First-principles data

We ran r²SCAN on Pd2ZrSn in Fm-3m and found that its reflectivity at 450 nm is 42 %, its reflectivity at 550 nm is 42 %, its reflectivity at 633 nm is 44 % and its reflectivity at 650 nm is 44 %.
We ran r²SCAN+rVV10 on SbScY in I4/mmm and found that its reflectivity at 450 nm is 39 %, its reflectivity at 550 nm is 32 %, its reflectivity at 633 nm is 33 % and its reflectivity at 650 nm is 34 %.